[HSEsol] In3Ni5 in #65, (010)-plane biaxial strain: +1.6% (remark: doubtful: the k-mesh, or the interpolation on it, may be too coarse): D(E) averaged from about 0.2 eV below to about 0.2 eV above EF = 0.395 states/eV per atom